We ran r2SCAN on tetragonal SnInPt in P4/mmm, #123 (remark: doubtful: it includes the strain energy of another functional's geometry) and found that its energy relative to the Pmmn ordering is 9.385 meV/atom.